DFT results

reaction Rh(Me-amd)(CO)2* → Rh(CO)2* + Me-amd* on Rh(111) precovered with 5.1 C2H5 per nm², 1.57 nm² cell, Me-amd: N,N'-dimethylacetamidinate by harmonic transition-state theory on RPBE//rev-vdW-DF2 (remark: any barrier to entering the layer is left out; no saddle, and the path may rise further; may be too fast, as any rise to the separated fragments isn't counted) → log10 of the reactive sticking coefficient at 300 °C, neglecting site blocking by the layer -43.7